With PBEsol, we obtain for the point defect In$_\text{Sn}$ in A15 Mo$_{3}$Sn (space group Pm$\bar{3}$n, No. 223) (1 out of 8) a substitution energy E$_{sub}$ of 0.42 eV. With PBEsol, we obtain for a (11$\bar{2}$0) thin film of CaLa$_{2}$Ir (film thickness ~8 Å, plane indexed on the ordered lattice, Y replacing the outermost Ca atoms) a spin polarization around the Fermi energy of 15.50 %. With r²SCAN, we obtain for the point defect V$_\text{O}^{0}$ (site 1 of 5) in triclinic Li$_{2}$UMo$_{2}$O$_{10}$ (space group P$\bar{1}$, No. 2) (vs. pure elements, 30 atoms/cell) a defect formation enthalpy ΔH$_{f}$ of 5.02 eV. With BEEF-vdW, we obtain for a (110) film of Co2Pt (about 7 Å thick ({100} on the underlying cubic axes), with Fe for the outermost Co) a net magnetization of 1.69 μB/atom. Calculations on monoclinic SrCa$_{2}$Cu$_{3}$O$_{6}$ (space group C2/m, No. 12) with HSE06 yield a near-Fermi-level density of states (DOS, window half-width ≈ 0.4 eV) of 0.146 states/eV per atom, a highest Γ-point phonon frequency of the simulation cell of 564.8 1/cm and an enthalpy of mixing ΔH$_{mix}$ from the P4/mmm end members SrCuO$_{2}$ and CaCuO$_{2}$ of 8.661 meV atom⁻¹. Calculations on a (1 0 0)-oriented orthorhombic cobalt monosilicide surface (space group Pnma, No. 62) (7.9 Å thick layer) with r2SCAN+rVV10 yield a near-Fermi-level density of states (DOS, window half-width ≈ 0.2 eV) of 0.485 states/eV per atom, a spin polarization around the Fermi energy of -2.01 % and a largest on-site spin moment of 1.266 μB. Calculations on tetragonal Sr$_{2}$Ir$_{2}$GaSi (space group P4mm, No. 99) with r²SCAN yield a near-Fermi-level density of states (DOS, window half-width ≈ 0.4 eV) of 0.449 states/eV per atom. With PBEsol, we obtain for a (1 0 0)-oriented tetragonal YRhNiB$_{2}$C surface (space group I$\bar{4}$m2, No. 119) (7.2 Å thick layer) an E$_{surf}$ of 2.44 J m⁻².